Q: What does r2SCAN50 give for AlB2PAs2 (space group Imm2, no. 44) (P = 15 GPa)?
A: The computed bandgap energy is 3.14 eV.

Task: estimate the PET-OMAD-S (machine-learned potential) result for Ti3Ru (space group Pm-3n).
Answer: formation energy from the elements -0.30 eV atom⁻¹

Task: estimate the DFT-HSE06 result for HfIrCu (space group Cmcm, no. 63).
Answer: formation energy from the elements -0.69 eV atom⁻¹

Task: estimate the DFT-r2SCAN result for CaSc2B2O7 (space group R32, no. 155) (P = 2 GPa).
Answer: average volume per atom 15.1 A^3/atom

Task: estimate the CAM-B3LYP result for CaVZnF6 (space group P312) (+3.6% biaxial strain in the (0001) plane).
Answer: lowest zone-center optical phonon frequency (negative if imaginary) 120.9 cm^-1

Q: What does DFT-HSE06 give for L21 Fe2MnGa (remark: not the ground state; doubtful)?
A: The lowest zone-center optical phonon frequency (negative if imaginary) is -106.8 cm^-1.

Q: What does PET-MAD-S 1.6 (machine-learned potential) give for MgZnO2 (space group R-3m, no. 166) (+3.6% shear, axes [0001] and [11-20])?
A: The elastic strain energy is 2.923 meV per atom and the shear stress is 2.713 GPa.

Task: estimate the DFT-PBEsol result for Pt3Cu2Ge (space group Cmmm, no. 65) (keeping the Ni3Cu2Ge lattice).
Answer: ⟨dNN⟩ 2.449 Å and average distance from the Pt site to its 12 nearest neighbors 2.508 Å

Q: What does PET-MAD-S 1.6 (machine-learned potential) give for BaN2 (barium pernitride) (space group C2/c, no. 15)?
A: The formation energy from the elements is -0.72 eV atom⁻¹.
When it is measured, the formation enthalpy is -172 kJ/mol.

Q: What does PET-MAD-S 1.6 (machine-learned potential) give for Zr3WO8 (space group P1, no. 1)?
A: The Debye characteristic temperature from elastic data is 526.0 K.

Task: estimate the PET-MAD-S 1.6 (machine-learned potential) result for RbLaSTe (space group R3m, no. 160).
Answer: lowest zone-center optical phonon frequency (negative if imaginary) 66.97 cm^-1, mean phonon thermal conductivity κph at a temperature of 300 K 2.109 W/m-K, lattice thermal conductivity κ⊥ (normal to c) at room temperature 2.527 W/m-K, c-axis component of the lattice thermal conductivity tensor at room temperature 1.274 W/m-K and Tr(κL)/3 at room temperature with zero isotopic mass variance 2.131 W/m-K

Q: What does DFT (LDA) give for Ti2Ag (space group I4/mmm, no. 139) (-1% [100] uniaxial strain)?
A: The lowest zone-center optical phonon frequency (negative if imaginary) is 130.0 cm^-1.

Q: What does PET-OMat-S (machine-learned potential) give for Sn4GeSi3 (space group Pmm2, no. 25)?
A: The VRH shear modulus G is 31.27 GPa, the E_VRH is 77.64 GPa, the Poisson's ratio (Voigt–Reuss–Hill average) is 0.241, the calculated Vickers hardness (empirical relation) is 4.722 GPa, the polycrystalline P-wave velocity is 4.452 km s⁻¹ and the vt (polycrystal) is 2.600 km s⁻¹.

Q: What does PET-OMat-S (machine-learned potential) give for AlB7P8 (space group P3m1, no. 156)?
A: The VRH shear modulus G is 118.4 GPa, the E_VRH is 274.2 GPa, the ω_max(Γ) of the simulation cell is 755.9 cm^-1, the alloy formation enthalpy from the P63mc parent compounds BP and AlP is 139.9 meV per atom, the Poisson's ratio (Voigt–Reuss–Hill average) is 0.158 and the calculated Vickers hardness (empirical relation) is 17.88 GPa.

Task: estimate the DFT-r2SCAN result for NiTe2 (space group Pnnm).
Answer: calculated density 7.628 g cm⁻³, ⟨dNN⟩ 2.609 Å, lattice constant a 5.358 Å, b-axis lattice constant 6.500 Å, c 3.924 Å and average distance from the Te site to its 4 nearest neighbors 2.714 Å
Experimentally, NiTe2 (hexagonal, P-3m1) has a density of 7.575 g/cm³ (300 K).

Task: estimate the PET-OMat-S (machine-learned potential) result for YNbN2 (space group P6_3/mmc, no. 194).
Answer: lowest zone-center optical phonon frequency (negative if imaginary) 112.5 cm^-1

Task: estimate the DFT-r2SCAN result for LiLu2NbO6 (space group R3, no. 146).
Answer: average volume per atom 12.6 A^3/atom

Task: estimate the PBEsol+SOC result for TaPd5 (space group Cmmm, no. 65).
Answer: density of electronic states g(E) within roughly 0.2 eV on either side of the Fermi level 0.536 states/eV per atom

Task: estimate the DFT-HSE06 result for W2CuRuIr2Rh2 (space group C222).
Answer: formation energy from the elements -0.21 eV atom⁻¹

Q: What does DFT-r2SCAN give for Cs2CaMgI2Br4 (space group I4/mmm) (remark: without LO-TO splitting)?
A: The highest phonon wavenumber at q = 0 (without LO–TO splitting) is 224 cm^-1.

Task: estimate the DFT-PBEsol result for In2Ga3N5 (space group I-4m2, no. 119).
Answer: hole conductivity effective mass (directional harmonic mean) 0.171 m₀, VRH shear modulus G 78.31 GPa, E_VRH 202.7 GPa, elastic stiffness coefficient c11 294.6 GPa and elastic stiffness coefficient c12 60.91 GPa

Q: What does DFT (LDA) give for Ba6SiGeO2 (space group Imm2, no. 44) (P = 2 GPa)?
A: The lowest zone-center optical phonon frequency (negative if imaginary) is 14.04 cm^-1.

Task: estimate the MACE-MPA-0 (machine-learned potential) result for niobium gallium carbide MAX phase.
Answer: average volume per atom 14.8 A^3/atom

Q: What does RPA@r2SCAN give for NaZnCdGaO4 (space group I-4, no. 82) (remark: doubtful: the k-mesh, or the interpolation on it, may be too coarse)?
A: The alloy formation enthalpy from the I-42m parent compounds NaCd2GaO4 and NaZn2GaO4 is -25.26 meV per atom.

Q: What does LDA+U give for CoSnF6 (space group R-3, no. 148)?
A: The net magnetization is 0.38 μB/atom.

Task: estimate the TM result for MgLaScCd (space group F-43m) (+2% uniaxial strain along [100]).
Answer: density of electronic states g(E) within roughly 0.2 eV on either side of the Fermi level 1.175 states/eV per atom, average Fermi velocity 2.490 10⁵ m/s, elastic strain energy 1.613 meV per atom and uniaxial stress (tension positive) 1.202 GPa

Q: What does HSE03 give for Co2ZrGe2 (space group I4/mmm) (+0.8% biaxial strain in the (110) plane)?
A: The computed bandgap energy is 0.00 eV.

Q: What does DFT-PBEsol give for Ca2MgPAs (space group Cmc21)?
A: The hole conductivity effective mass (directional harmonic mean) is 1.451 m₀, the VRH shear modulus G is 31.90 GPa, the E_VRH is 78.92 GPa, the Poisson's ratio (Voigt–Reuss–Hill average) is 0.237 and the polycrystalline P-wave velocity is 5.632 km s⁻¹.

Task: estimate the DFT-r2SCAN result for In2Ge2ScGaS6 (space group C2).
Answer: average volume per atom 21.9 A^3/atom

Q: What does PBEsol+SOC give for Ti2PdCu (space group P4/mmm, no. 123) (keeping the Sc2PdCu lattice)?
A: The density of electronic states g(E) within roughly 0.2 eV on either side of the Fermi level is 1.378 states/eV per atom, the largest local magnetic moment (spin contribution) is 0.468 Bohr magnetons and the largest single-atom μ_orb (magnitude) is 0.004 Bohr magnetons.

Q: What does DFT-r2SCAN give for orthorhombic perovskite strontium zirconate (space group Pnma, no. 62) ((001) plane strained biaxially by +2%)?
A: The elastic strain energy is 9.525 meV per atom and the mean in-plane normal stress in the tension-positive convention is 5.375 GPa.

Task: estimate the DFT-r2SCAN result for ScZrRuRh (space group P4mm, no. 99).
Answer: intraband plasma frequency ωp (isotropic average) 3.581 eV, bare in-plane plasma frequency ωp,ab 3.845 eV, directionally averaged resistivity–mean free path product 21.13 10⁻¹⁶ Ω m², resistivity–mean free path product in the basal plane 17.66 10⁻¹⁶ Ω m² and ρ × λ parallel to the c axis 34.81 10⁻¹⁶ Ω m²